Simulation summary

* barium magnesium copper arsenide (Ba2MgCu3As4) (space group P-4m2, #115), neutral arsenic-on-copper antisite (4-fold site), relative to the pure elements, supercell of 30 atoms: HSE06 (remark: doubtful: it includes the strain energy of another functional's geometry) formation energy 1.85 eV